{"formula": "reaction Rh(acac)(cod)* → Rh(CH3C(O)CHC(CH2)O)(cod)* + H* on Rh(111) precovered with 5.1 H per nm²", "case": "1.57 nm² cell, acac: acetylacetonate, cod: 1,5-cyclooctadiene", "xc": "harmonic transition-state theory on r²SCAN+rVV10//rev-vdW-DF2", "remark": "the same calculation in rev-vdW-DF2 missed its lab check on clean surfaces' barriers; the slab's lower magnetic state isn't used; may be too fast, as any rise to the separated fragments isn't counted", "log10 of the forward rate constant in s⁻¹ (200 °C)": 10.0, "log10 of the forward rate constant in s⁻¹ (300 °C)": 10.5, "log10 of the forward rate constant in s⁻¹ (400 °C)": 10.9}
{"formula": "reaction CuI* + Si(CH3)3* → Cu* + SiI(CH3)3* on Cu(111)", "xc": "harmonic transition-state theory on optB88-vdW//rev-vdW-DF2", "remark": "the same calculation in rev-vdW-DF2 missed its lab check on barriers; close to its periodic image, so may depend on the cell's size; the saddle is only one stage's, and another may be higher; DFT didn't follow the whole path", "log10 of the forward rate constant in s⁻¹ (200 °C, per site at unit coverages)": -1.6, "log10 of the forward rate constant in s⁻¹ (300 °C, per site at unit coverages)": 0.9, "log10 of the forward rate constant in s⁻¹ (400 °C, per site at unit coverages)": 2.7, "log10 of the backward rate constant in s⁻¹ (300 °C, per site at unit coverages)": 6.3}
{"formula": "dissociation of adsorbed CH3CH2OH into adsorbed CH2CH2OH and H on Co(0001)", "xc": "harmonic transition-state theory on rev-vdW-DF2", "remark": "this method missed its lab check on barriers", "log10 of the forward rate constant in s⁻¹ (200 °C)": 4.5, "log10 of the forward rate constant in s⁻¹ (300 °C)": 5.7, "log10 of the forward rate constant in s⁻¹ (400 °C)": 6.6, "log10 of the backward rate constant in s⁻¹ (300 °C, per site at unit coverages)": 6.8, "log10 of the reaction probability per collision from the gas (300 °C)": -5.3}
{"formula": "MoO2Br2* + Si* → MoO2Br* + SiBr* step on the (111) surface of Mo", "xc": "harmonic transition-state theory on r²SCAN+rVV10//rev-vdW-DF2", "remark": "the same calculation in rev-vdW-DF2 missed its lab check on barriers; a reactant or product has no intact minimum", "log10 of the forward rate constant in s⁻¹ (200 °C, per site at unit coverages)": 0.7, "log10 of the forward rate constant in s⁻¹ (300 °C, per site at unit coverages)": 2.7, "log10 of the forward rate constant in s⁻¹ (400 °C, per site at unit coverages)": 4.1}
{"formula": "the reaction Me-amd* + CH3CH2OH* → HMe-amd* + CH3CH2O* on Ir(111)", "case": "HMe-amd: N,N'-dimethylacetamidine, Me-amd: N,N'-dimethylacetamidinate", "xc": "harmonic transition-state theory on r²SCAN+rVV10//rev-vdW-DF2", "remark": "the same calculation in rev-vdW-DF2 missed its lab check on barriers", "log10 of the forward rate constant in s⁻¹ (200 °C, per site at unit coverages)": 8.9, "log10 of the forward rate constant in s⁻¹ (300 °C, per site at unit coverages)": 9.4, "log10 of the forward rate constant in s⁻¹ (400 °C, per site at unit coverages)": 9.6, "log10 of the backward rate constant in s⁻¹ (300 °C, per site at unit coverages)": 13.0}
{"formula": "CH3C(C)O* + O* → CH2C(C)O* + OH* step on the (10-15) surface of Ru", "xc": "harmonic transition-state theory on optB88-vdW//rev-vdW-DF2", "remark": "the same calculation in rev-vdW-DF2 missed its lab check on barriers", "log10 of the forward rate constant in s⁻¹ (200 °C, per site at unit coverages)": 0.1, "log10 of the forward rate constant in s⁻¹ (300 °C, per site at unit coverages)": 2.3, "log10 of the forward rate constant in s⁻¹ (400 °C, per site at unit coverages)": 3.9, "log10 of the backward rate constant in s⁻¹ (300 °C, per site at unit coverages)": 3.1}
{"formula": "the reaction CH2C* → CH2* + C* on Si-terminated PtSi(011) (axes b < a < c)", "xc": "harmonic transition-state theory on RPBE//rev-vdW-DF2", "remark": "the surface itself rearranges", "log10 of the forward rate constant in s⁻¹ (200 °C)": -13.4, "log10 of the forward rate constant in s⁻¹ (300 °C)": -8.8, "log10 of the forward rate constant in s⁻¹ (400 °C)": -5.5}
{"formula": "dissociation of adsorbed CH3CH2I into adsorbed C2H5 and I on Ni(111)", "xc": "harmonic transition-state theory on rev-vdW-DF2", "remark": "this method missed its lab check on barriers; only an estimate, as no saddle converged", "log10 of the forward rate constant in s⁻¹ (200 °C)": 7.9, "log10 of the forward rate constant in s⁻¹ (300 °C)": 8.8, "log10 of the forward rate constant in s⁻¹ (400 °C)": 9.4, "log10 of the backward rate constant in s⁻¹ (300 °C, per site at unit coverages)": -1.0, "log10 of the reaction probability per collision from the gas (300 °C)": 0.0}
{"formula": "Al–acac bond scission (Al(acac)Cl₂* → AlCl₂* + acac*) over Al/Ir-terminated IrAl(110)", "case": "acac: acetylacetonate", "xc": "harmonic transition-state theory on RPBE//rev-vdW-DF2", "remark": "the reactant is unbound in this method, so this means little", "log10 of the forward rate constant in s⁻¹ (200 °C)": 10.5, "log10 of the forward rate constant in s⁻¹ (300 °C)": 11.3, "log10 of the forward rate constant in s⁻¹ (400 °C)": 11.9}
{"formula": "elementary step cyclo[C(CH2CH3)CH2CH2CH2CH]_ads → cyclo[C(CH2CH3)CH2CH2CHCH]_ads + H_ads at the Si-terminated CoSi2(111) surface", "xc": "harmonic transition-state theory on rev-vdW-DF2", "remark": "this method missed its lab check on barriers", "log10 of the forward rate constant in s⁻¹ (200 °C)": 4.9, "log10 of the forward rate constant in s⁻¹ (300 °C)": 6.2, "log10 of the forward rate constant in s⁻¹ (400 °C)": 7.1, "log10 of the backward rate constant in s⁻¹ (300 °C, per site at unit coverages)": 5.2, "log10 of the reaction probability per collision from the gas (300 °C)": -4.8}
{"formula": "HCO* ⟶ CO* + H* at the Si-terminated (011) facet of IrSi (lattice constants b < a < c)", "xc": "harmonic transition-state theory on r²SCAN+rVV10//rev-vdW-DF2", "remark": "the same calculation in rev-vdW-DF2 missed its lab check on barriers", "log10 of the forward rate constant in s⁻¹ (200 °C)": 2.8, "log10 of the forward rate constant in s⁻¹ (300 °C)": 4.7, "log10 of the forward rate constant in s⁻¹ (400 °C)": 6.1, "log10 of the backward rate constant in s⁻¹ (300 °C, per site at unit coverages)": 2.1}
{"formula": "bond cleavage in Mo(OH)Cl4* yielding MoOCl4* and H* on the Mo/N-terminated (001) facet of β-phase Mo2N", "xc": "harmonic transition-state theory on optB88-vdW//rev-vdW-DF2", "remark": "the same calculation in rev-vdW-DF2 missed its lab check on barriers", "log10 of the forward rate constant in s⁻¹ (200 °C)": 2.5, "log10 of the forward rate constant in s⁻¹ (300 °C)": 4.3, "log10 of the forward rate constant in s⁻¹ (400 °C)": 5.7, "log10 of the backward rate constant in s⁻¹ (300 °C, per site at unit coverages)": -0.7}
{"formula": "cyclo[CCHCHCHCH]* to cyclo[CCCHCHCH]* + H* over Ni-terminated δ-Ni2Si(100) (axes b < a < c)", "xc": "harmonic transition-state theory on rev-vdW-DF2", "remark": "this method missed its lab check on barriers", "log10 of the forward rate constant in s⁻¹ (200 °C)": 6.9, "log10 of the forward rate constant in s⁻¹ (300 °C)": 8.1, "log10 of the forward rate constant in s⁻¹ (400 °C)": 8.9, "log10 of the backward rate constant in s⁻¹ (300 °C, per site at unit coverages)": 8.6}
{"formula": "reaction Zr(N(CH3)2)2(Cp)* → Zr(N(CH3)2)2* + (Cp)* on Si-terminated ZrSi2(021) (axes c < a < b)", "xc": "harmonic transition-state theory on rev-vdW-DF2", "remark": "this method missed its lab check on barriers; the saddle has no imaginary mode on a rigid slab; the barrier may be far too high, as the path may not begin at the reactant's lowest pose; DFT didn't follow the whole path", "log10 of the forward rate constant in s⁻¹ (200 °C)": -4.9, "log10 of the forward rate constant in s⁻¹ (300 °C)": -1.5, "log10 of the forward rate constant in s⁻¹ (400 °C)": 0.8, "log10 of the backward rate constant in s⁻¹ (300 °C, per site at unit coverages)": 1.6}
{"formula": "reaction Al(CH3)2(Cp)* → Al(CH3)(Cp)* + CH3* on Al-terminated RuAl(100)", "xc": "harmonic transition-state theory on RPBE//rev-vdW-DF2", "log10 of the forward rate constant in s⁻¹ (200 °C)": 4.9, "log10 of the forward rate constant in s⁻¹ (300 °C)": 6.4, "log10 of the forward rate constant in s⁻¹ (400 °C)": 7.4, "log10 of the backward rate constant in s⁻¹ (300 °C, per site at unit coverages)": 5.5, "log10 of the reaction probability per collision from the gas (300 °C)": -11.4}
{"formula": "*CH3CH(CH3)NC(CH2)NCH(CH3)CH3 → *CH3CH(CH3)NC(CH2)NC(CH3)CH3 + *H on the Ni/Si-terminated NiSi(111) facet", "xc": "harmonic transition-state theory on optB88-vdW//rev-vdW-DF2", "remark": "the same calculation in rev-vdW-DF2 missed its lab check on barriers; the barrier may be too low, as DFT didn't follow the whole path", "log10 of the forward rate constant in s⁻¹ (200 °C)": 1.5, "log10 of the forward rate constant in s⁻¹ (300 °C)": 3.4, "log10 of the forward rate constant in s⁻¹ (400 °C)": 4.7, "log10 of the backward rate constant in s⁻¹ (300 °C, per site at unit coverages)": 3.1}
{"formula": "reaction Co(CH2CHCH2)(CO)3* → Co(CH2CHCH2)(CO)2* + CO* on Co/Si-terminated CoSi(100) precovered with 3.8 CO per nm²", "case": "periodic surface cell of 1.56 square nanometres", "xc": "harmonic transition-state theory on r²SCAN+rVV10//rev-vdW-DF2", "remark": "the same calculation in rev-vdW-DF2 missed its lab check on clean surfaces' barriers; the barrier may be too high, as the path starts above the reactants' lowest state; an earlier saddle may be higher; the slab's lower magnetic state isn't used", "log10 of the forward rate constant in s⁻¹ (200 °C)": 7.0, "log10 of the forward rate constant in s⁻¹ (300 °C)": 8.3, "log10 of the forward rate constant in s⁻¹ (400 °C)": 9.3, "log10 of the reaction probability per collision from the gas (300 °C, if the layer doesn't block it)": 0.0}
{"formula": "surface reaction Al(CH3CH(CH2)CH3)2Cl(ads) → Al(CH3CH(CH2)CH3)2(ads) + Cl(ads) on Al3Sc(111) with mixed Al/Sc termination", "xc": "harmonic transition-state theory on rev-vdW-DF2", "remark": "this method missed its lab check on barriers; no saddle, as the path falls straight to the products", "log10 of the forward rate constant in s⁻¹ (200 °C)": 10.8, "log10 of the forward rate constant in s⁻¹ (300 °C)": 11.1, "log10 of the forward rate constant in s⁻¹ (400 °C)": 11.3, "log10 of the backward rate constant in s⁻¹ (300 °C, per site at unit coverages)": 9.8, "log10 of the reaction probability per collision from the gas (300 °C)": 0.0}
{"formula": "reaction Ti(C6H6)* → Ti(cyclo[CCHCHCHCHCH])* + H* on Al-terminated γ-TiAl(110)", "xc": "harmonic transition-state theory on rev-vdW-DF2", "remark": "this method missed its lab check on barriers", "log10 of the forward rate constant in s⁻¹ (200 °C)": -5.1, "log10 of the forward rate constant in s⁻¹ (300 °C)": -2.0, "log10 of the forward rate constant in s⁻¹ (400 °C)": 0.2, "log10 of the backward rate constant in s⁻¹ (300 °C, per site at unit coverages)": 1.0}
{"formula": "step MoF5* + H* → MoF4* + HF* on the Si-terminated (112) facet of the tetragonal phase of MoSi2", "xc": "harmonic transition-state theory on optB88-vdW//rev-vdW-DF2", "remark": "the same calculation in rev-vdW-DF2 missed its lab check on barriers; only an estimate, as no saddle converged; further bonds break past the saddle", "log10 of the forward rate constant in s⁻¹ (200 °C, per site at unit coverages)": -3.5, "log10 of the forward rate constant in s⁻¹ (300 °C, per site at unit coverages)": -0.4, "log10 of the forward rate constant in s⁻¹ (400 °C, per site at unit coverages)": 1.7, "log10 of the backward rate constant in s⁻¹ (300 °C, per site at unit coverages)": 7.7}
{"formula": "reaction Si3H8* + Cl* → SiH3SiH2SiH2* + HCl* on Si-terminated C54-TiSi2(111) precovered with 10.3 Cl per nm²", "case": "periodic surface cell of 1.36 square nanometres", "xc": "harmonic transition-state theory on rev-vdW-DF2", "remark": "this method missed its lab check on clean surfaces' barriers; the surface itself rearranges; the layer rearranges into a lower form than its reference; an adsorbed state may be short-lived; it may split as it lands; the layer has a lower arrangement that the search missed; the barrier may be too high, as the path starts above the reactants' lowest state; may include a further rebuilding of the surface", "log10 of the forward rate constant in s⁻¹ (200 °C, per site at unit coverages)": -20.3, "log10 of the forward rate constant in s⁻¹ (300 °C, per site at unit coverages)": -14.9, "log10 of the forward rate constant in s⁻¹ (400 °C, per site at unit coverages)": -11.1}
{"formula": "AlCl4* → AlCl3* + Cl* on the Al-terminated Al3Ti(110) surface", "xc": "harmonic transition-state theory on optB88-vdW//rev-vdW-DF2", "remark": "the same calculation in rev-vdW-DF2 missed its lab check on barriers", "log10 of the forward rate constant in s⁻¹ (200 °C)": 12.2, "log10 of the forward rate constant in s⁻¹ (300 °C)": 12.3, "log10 of the forward rate constant in s⁻¹ (400 °C)": 12.3, "log10 of the backward rate constant in s⁻¹ (300 °C, per site at unit coverages)": 8.8}
{"formula": "SiBrI* → SiBr* + I* on the Si-terminated NbSi2(10-12) surface", "xc": "harmonic transition-state theory on rev-vdW-DF2", "remark": "this method missed its lab check on barriers; the saddle has no imaginary mode on a rigid slab; the surface itself rearranges", "log10 of the forward rate constant in s⁻¹ (200 °C)": 12.8, "log10 of the forward rate constant in s⁻¹ (300 °C)": 12.7, "log10 of the forward rate constant in s⁻¹ (400 °C)": 12.6, "log10 of the backward rate constant in s⁻¹ (300 °C, per site at unit coverages)": 4.2}
{"formula": "the reaction AlI* → Al* + I* on Al-terminated Al3Ta(110)", "xc": "harmonic transition-state theory on rev-vdW-DF2", "remark": "this method missed its lab check on barriers; the surface itself rearranges; the saddle has no imaginary mode on a rigid slab", "log10 of the forward rate constant in s⁻¹ (200 °C)": 11.6, "log10 of the forward rate constant in s⁻¹ (300 °C)": 11.8, "log10 of the forward rate constant in s⁻¹ (400 °C)": 11.9}
{"formula": "reaction Ti(NH2)CpCl3* → Ti(HCl)Cp(NH)Cl2* on N/Ti-terminated TiN(100)", "xc": "harmonic transition-state theory on RPBE//rev-vdW-DF2", "remark": "no saddle, and the path may rise further; a reactant or product has no intact minimum", "log10 of the forward rate constant in s⁻¹ (200 °C)": -10.1, "log10 of the forward rate constant in s⁻¹ (300 °C)": -5.9, "log10 of the forward rate constant in s⁻¹ (400 °C)": -2.9}
{"formula": "the reaction Cu(dmap)2* → Cu(CH3N(CH3)CH2C(CH3)O)(dmap)* + H* on Al-terminated θ-CuAl2(001) precovered with 15.9 Al per nm²", "case": "1.83 nm² cell, dmap: 1-dimethylamino-2-propoxide", "xc": "harmonic transition-state theory on rev-vdW-DF2", "remark": "this method missed its lab check on clean surfaces' barriers; an adsorbed state may be short-lived; may be too fast, as any rise to the separated fragments isn't counted", "log10 of the forward rate constant in s⁻¹ (200 °C)": -1.1, "log10 of the forward rate constant in s⁻¹ (300 °C)": 1.4, "log10 of the forward rate constant in s⁻¹ (400 °C)": 3.1}
{"formula": "reaction Hdmap* → dmap* + H* on Si-terminated NiSi2(111)", "case": "Hdmap: 1-dimethylamino-2-propanol, dmap: 1-dimethylamino-2-propoxide", "xc": "harmonic transition-state theory on rev-vdW-DF2", "remark": "this method missed its lab check on barriers", "log10 of the forward rate constant in s⁻¹ (200 °C)": 8.4, "log10 of the forward rate constant in s⁻¹ (300 °C)": 9.0, "log10 of the forward rate constant in s⁻¹ (400 °C)": 9.4, "log10 of the backward rate constant in s⁻¹ (300 °C, per site at unit coverages)": -0.5, "log10 of the reaction probability per collision from the gas (300 °C)": -0.5}
{"formula": "*AlClI → *AlI + *Cl on the Al/Ni-terminated NiAl(110) facet", "xc": "harmonic transition-state theory on r²SCAN+rVV10//rev-vdW-DF2", "remark": "the same calculation in rev-vdW-DF2 missed its lab check on barriers", "log10 of the forward rate constant in s⁻¹ (200 °C)": 7.3, "log10 of the forward rate constant in s⁻¹ (300 °C)": 8.2, "log10 of the forward rate constant in s⁻¹ (400 °C)": 8.8, "log10 of the backward rate constant in s⁻¹ (300 °C, per site at unit coverages)": 11.6}
{"formula": "SiF3CH3* dissociation to CH3* + SiF3* over the Ru/Si-terminated CsCl-type RuSi(110) slab", "xc": "harmonic transition-state theory on optB88-vdW//rev-vdW-DF2", "remark": "the same calculation in rev-vdW-DF2 missed its lab check on barriers; DFT didn't follow the whole path", "log10 of the forward rate constant in s⁻¹ (200 °C)": -2.8, "log10 of the forward rate constant in s⁻¹ (300 °C)": -0.4, "log10 of the forward rate constant in s⁻¹ (400 °C)": 1.2, "log10 of the backward rate constant in s⁻¹ (300 °C, per site at unit coverages)": -0.4, "log10 of the reaction probability per collision from the gas (300 °C)": -12.9}
{"formula": "the reaction SiCl3CH3* → SiCl2CH3* + Cl* on Si-terminated HfSi(210) (axes b < c < a)", "xc": "harmonic transition-state theory on rev-vdW-DF2", "remark": "this method missed its lab check on barriers", "log10 of the forward rate constant in s⁻¹ (200 °C)": 9.0, "log10 of the forward rate constant in s⁻¹ (300 °C)": 9.6, "log10 of the forward rate constant in s⁻¹ (400 °C)": 10.0, "log10 of the backward rate constant in s⁻¹ (300 °C, per site at unit coverages)": -6.8, "log10 of the reaction probability per collision from the gas (300 °C)": -0.9}
{"formula": "CCHCHCHO* + O* → CCHCHCO* + OH* step on the (110) surface of W", "xc": "harmonic transition-state theory on r²SCAN+rVV10//rev-vdW-DF2", "remark": "the same calculation in rev-vdW-DF2 missed its lab check on barriers", "log10 of the forward rate constant in s⁻¹ (200 °C, per site at unit coverages)": -3.7, "log10 of the forward rate constant in s⁻¹ (300 °C, per site at unit coverages)": -0.8, "log10 of the forward rate constant in s⁻¹ (400 °C, per site at unit coverages)": 1.3, "log10 of the backward rate constant in s⁻¹ (300 °C, per site at unit coverages)": 4.1}